Crystal  Space group  System  Theory  Result
Li-Ac-Bi compound Li3AcBi2  P-3m1, trigonal  (11-20) facet, 4.8 Å film  hybrid DFT (HSE06)  average nearest-neighbor distance 2.849 Å; extent of the slab's atomic coordinates along the surface normal 2.771 Å; shortest interatomic distance 2.712 Å
Mg-Rh-Au-Ag compound Mg4RhAu2Ag  R-3m, rhombohedral  (11-20) facet, 4.5 Å film  DFT (r2SCAN)  average nearest-neighbor distance 2.705 Å; extent of the slab's atomic coordinates along the surface normal 2.802 Å; shortest interatomic distance 2.588 Å
Np-Rh-In compound Np2Rh2In  P4/mbm, tetragonal  (100) facet, 11.2 Å film  DFT-PBEsol  average nearest-neighbor distance 2.732 Å; extent of the slab's atomic coordinates along the surface normal 9.626 Å; shortest interatomic distance 2.696 Å
Ta-W compound Ta3W  -  (110)-oriented film, about 9 Å thick, with Re for the outermost W  DFT-PBEsol  average nearest-neighbor distance 2.709 Å; out-of-plane distance between the outermost atoms 6.843 Å; distance from a substituted site to the nearest host atom in the film 2.632 Å
(001) β-Mn-type Mo3Al2C surface  -  6.8 Å film  DFT (r2SCAN)  average nearest-neighbor distance 2.219 Å; extent of the slab's atomic coordinates along the surface normal 6.094 Å; shortest interatomic distance 1.952 Å
Ce4N2Se3  C2/c  (110) surface, 7.8 Å film  DFT-PBEsol  average nearest-neighbor distance 2.435 Å; extent of the slab's atomic coordinates along the surface normal 7.587 Å; shortest interatomic distance 2.108 Å
neptunium copper germanide (NpCu2Ge2)  I4/mmm, tetragonal  (100) facet, 6.0 Å film  DFT-PBEsol  average nearest-neighbor distance 2.501 Å; extent of the slab's atomic coordinates along the surface normal 4.342 Å; shortest interatomic distance 2.353 Å
(10-10) TiPo surface  P63/mmc, hexagonal  6.5 Å film  DFT (r2SCAN)  average nearest-neighbor distance 2.892 Å; extent of the slab's atomic coordinates along the surface normal 5.277 Å; shortest interatomic distance 2.888 Å
(010) Rb2Cd2OSe2 surface  C2/m, monoclinic  8.5 Å film  hybrid DFT (HSE06)  average nearest-neighbor distance 2.434 Å; extent of the slab's atomic coordinates along the surface normal 6.756 Å; shortest interatomic distance 2.033 Å
CsClF2  Pnnm  (010) surface, 7.6 Å film  hybrid DFT (HSE06)  average nearest-neighbor distance 2.128 Å; extent of the slab's atomic coordinates along the surface normal 5.941 Å; shortest interatomic distance 1.799 Å
nickel silicide (Ni3Si4)  R-3m, rhombohedral  (11-20) facet, 5.4 Å film  DFT (r2SCAN)  average nearest-neighbor distance 2.251 Å; extent of the slab's atomic coordinates along the surface normal 3.792 Å; shortest interatomic distance 2.224 Å
vanadium telluride (VTe4)  P4/mcc, tetragonal  (100) facet, 6.4 Å film  DFT-PBEsol  average nearest-neighbor distance 2.768 Å; extent of the slab's atomic coordinates along the surface normal 4.079 Å; shortest interatomic distance 2.732 Å